DFT (r2SCAN) gives wurtzite CoO (P6$_3$mc) a lead of parallel spins over the best other order of -85.4 meV per magnetic atom.